Calculated properties

Within WC, YScIn₂Al₂N₆ in Pm, no. 6 (remark: doubtful: it includes the strain energy of another functional's geometry) is found to have a ΔH_mix relative to ScInAlN₃ (P3m1) and YInAlN₃ (P3m1) of 9.760 meV/atom.